compound  case  theory  remark  result
(2×2)-O_fcc/Ir(111) at θ_O = 0.25  Si atom (in Cl2Si; bonded to 2 Cl, and to O and Ir of the surface) of reacted SiHCl3 (split into Cl2Si (on Ir and O), H (on O) and Cl (on Ir)), coverage 0.98 × 10¹⁴ cm⁻²  r²SCAN+rVV10  other products may be lower  d_min(Si–Cl) 2.04 Å; distance from Si to its farthest bonded Cl neighbor 2.15 Å; Si–O bond length to the surface 1.70 Å; Si–Ir bond length to the surface 2.29 Å; height along the surface normal, measured from the adsorbate-free slab's topmost heavy atom 0.9 Å
pristine RuAl(110)  Si atom (in Cl2Si; bonded to 2 Cl, and to 2 Ru of the surface) of reacted SiHCl3 (split into Cl2Si (on Ru), H (on Ru) and Cl (on Al and Ru)), coverage 1.00 × 10¹⁴ cm⁻²  r²SCAN+rVV10  other products may be lower  d_min(Si–Cl) 2.09 Å; distance from Si to its farthest bonded Cl neighbor 2.10 Å; shortest adsorbate–surface Si–Ru distance 2.30 Å; max. Si-Ru bond length (adsorbate-substrate) 2.39 Å; height along the surface normal, measured from the adsorbate-free slab's topmost heavy atom 1.9 Å
clean amorphous InGaZnO4  Si atom (bonded to 3 Cl and Si, and to O of the surface) of intact adsorbed Si2Cl6, coverage 0.86 × 10¹⁴ cm⁻²  r²SCAN+rVV10  one small patch, and a learned potential made the glass; at best metastable, as a reacted form is lower  d_min(Si–Cl) 2.09 Å; distance from Si to its farthest bonded Cl neighbor 2.19 Å; Si-Si bond distance 2.48 Å; Si–O bond length to the surface 1.68 Å; height along the surface normal, measured from the adsorbate-free slab's topmost heavy atom 1.3 Å
pristine α-Al2O3(0001)  Si atom (bonded to 4 Cl) of intact adsorbed SiCl4, coverage 0.73 × 10¹⁴ cm⁻²  r²SCAN+rVV10  at best metastable, as a reacted form is lower  d_min(Si–Cl) 2.00 Å; distance from Si to its farthest bonded Cl neighbor 2.09 Å; height along the surface normal, measured from the adsorbate-free slab's topmost heavy atom 3.5 Å